rev-vdW-DF2//r²SCAN+rVV10 gives the reaction O-H* + Mo(cht)(CO)3 → O-Mo(CO)3(cht·H)* (Mo(cht)(CO)3 = tricarbonyl(cycloheptatriene)molybdenum) at a full inhibitor layer of butylphosphonic acid (bound by BuPO3H2 + OH* → PC4H10O3* + H2O; 3.4 per nm²), less one molecule per cell, on a-SiO2 with an OH site density of 4.1 sites/nm² (lateral cell area: 1.45 nm²) (remark: not checked against measurements; one patch of a glass that a learned potential made; the slab has a lower form) an energy of the transition state with respect to the separated reactants of 0.76 eV, a barrier height measured from the adsorbed state of 1.34 eV, an inhibitor-induced shift in transition-state energy (inhibited minus uninhibited surface, each at its best site) of 0.71 eV and a ΔE, separated reactants → adsorbed products of 0.76 eV.
rev-vdW-DF2//r²SCAN+rVV10 gives the reaction C2H5O* + H2O → EtOH + OH* at a full inhibitor layer of ethanol (bound by EtOH → C2H5O* + ½ H2; 4.7 per nm²) on bare Cu(111) (1.48 nm² cell) (remark: r2SCAN+rVV10 missed its lab check on layers' densities and losses) an energy of the transition state with respect to the separated reactants of -0.13 eV, a ΔE, separated reactants → adsorbed products of -0.27 eV, an overall reaction energy, separated reactants to separated products of 0.40 eV and a by-product desorption energy of 0.67 eV.
rev-vdW-DF2//r²SCAN+rVV10 predicts that the reaction [C2H5O]* + Hf(NEtMe)4 → NEtMe* + [C2H5O]Hf(NEtMe)3 (Hf(NEtMe)4 = tetrakis(ethylmethylamido)hafnium) at a full inhibitor layer of ethanol (bound by EtOH → C2H5O* + ½ H2; 6.7 per nm²) on bare W(110) (1.48 nm² cell) (remark: not checked against measurements; a structure isn't fully relaxed; an inhibitor lifts off the surface, over an unknown barrier; from a constrained structure, not a true saddle) has an energy of the transition state with respect to the separated reactants of 4.41 eV and a barrier height measured from the adsorbed state of 5.07 eV.
HSE06-D3(BJ)//r²SCAN+rVV10 predicts that the reaction Ru(tmm)(CO)3 → Ru(tmm)(CO)2* + CO (Ru(tmm)(CO)3 = tricarbonyl(trimethylenemethane)ruthenium) at a full inhibitor layer of bis(dimethylamino)dimethylsilane (bound by SiMe2(NMe2)2 + H* → SiC4H12N* + C2H7N; 3.1 per nm²) on a-Ta2O5 with an OH site density of 4.7 sites/nm² (lateral cell area: 1.27 nm²) (remark: not checked against measurements; from a constrained structure, not a true saddle; one patch of a glass that a learned potential made; the slab has a lower form) has an energy of the transition state with respect to the separated reactants of 4.10 eV, a barrier height measured from the adsorbed state of 4.54 eV and an inhibitor-induced shift in transition-state energy (inhibited minus uninhibited surface, each at its best site) of 3.45 eV.
r²SCAN on r²SCAN+rVV10 geometries gives the reaction Si-CH3 + NH3 → Si-NH2 + CH4 of one molecule with one Si-CH3 bond in porous OSG (SiCOH) with CH3/Si = 2/3 (Si27C18O45H54 cell) (attack on Si bonded to 3 O and 1 C, cleaving one typical 1.84 Å bond to C that carries 3 H and 1 Si, at 111°, 111° and 112° to that bond) (remark: barely checked against measurements; the glass is a bond-switching model; probably about 0.2 eV too low, to judge by coupled cluster on molecules) a reaction barrier measured from the free molecule and the empty glass of 2.39 eV and a barrier height from the molecule's lowest-energy configuration adjacent to the bond of 2.53 eV.
rev-vdW-DF2//r²SCAN+rVV10 gives the reaction AlMe3 → AlMe2* + Me* (AlMe3 = trimethylaluminium) at a full inhibitor layer of acetic acid (bound by AcOH → C2H3O2* + ½ H2; 7.6 per nm²), less one molecule per cell, on clean Ru(0001) surface (lateral cell area: 1.57 nm²) (remark: not checked against measurements; the top may be a constrained point on the way into the layer) an energy of the transition state with respect to the separated reactants of -0.14 eV.
r²SCAN on r²SCAN+rVV10 geometries predicts that the reaction Zr-O + NH3 → Zr-NH2 + H-O of one molecule with one Zr-O bond in amorphous ZrO2 (at one 2.05 Å bond picked as typical, with the attacked Zr bonded to 7 O, and the leaving O to 3 Zr at angles of 98° and 140° to the bond) (remark: barely checked against measurements; a learned potential made the glass; other bonds change too; probably about 0.2 eV too low, to judge by coupled cluster on molecules; the search is unsure in glasses with a metal; the attacked bond doesn't fully break; includes a lasting rearrangement of the glass) has a reaction barrier measured from the free molecule and the empty glass of 2.80 eV.
ωB97M-V//r²SCAN+rVV10 predicts that the reaction N-H* + RuCp2 → N-Ru(C5H5)* + CpH (RuCp2 = bis(cyclopentadienyl)ruthenium) at a full inhibitor layer of acetic acid (bound by AcOH + NH2* → C2H3O2* + NH3; 4.3 per nm²), less one molecule per cell, on amorphous Si3N4 with 4.3 NH2 and 4.3 NH per nm² (1.16 nm² cell) (remark: not checked against measurements; its edge-sharing tetrahedra may be unusually reactive; one patch of a glass that a learned potential made; the slab has a lower form) has an energy of the transition state with respect to the separated reactants of 2.75 eV, a barrier height measured from the adsorbed state of 3.73 eV, an inhibitor-induced shift in transition-state energy (inhibited minus uninhibited surface, each at its best site) of 0.62 eV, a ΔE, separated reactants → adsorbed products of 1.85 eV and an overall reaction energy, separated reactants to separated products of 2.45 eV.